Formula, Symmetry, System, Theory, Result
VFeSb, "F-43m, #216", under uniaxial strain of +0.5% in the [001] direction, GW (G0W0@PBEsol), theoretical direct band gap 0.949 eV
gallium vanadate, "I41/amd, #141", in the ScVO4 lattice, DD-RSH-CAM, theoretical direct band gap 5.071 eV
In2Al2P3As, "P-4m2, #115", "+3% strain along the [110] axis, no transverse cell relaxation", DD-r2SCANH, theoretical direct band gap 2.014 eV
orthorhombic bismuth metasilicate, "Cmc21, #36", ε_biax = -1% in the (100) plane, HSE06 hybrid DFT, theoretical direct band gap 4.146 eV
Ca2GeSiN4, "I-4, #82", -, B3PW91, theoretical direct band gap 5.392 eV
InAl2P2As, I-4m2, "-4.5% biaxial strain in the (110) plane, other dimensions held", HSE06 hybrid DFT, theoretical direct band gap 2.248 eV; total energy per atom referenced to zero strain 56.37 meV/atom; direction-averaged in-plane stress σip (positive for tension) -9.600 GPa
SrPdO3, "C2/m, #12", "(010)-plane biaxial strain: +2%, cell clamped out of plane", HSE06 hybrid DFT, theoretical direct band gap 3.335 eV
CuIn4AlTe8, "P-42m, #111", -, HSE06 hybrid DFT, theoretical direct band gap 1.161 eV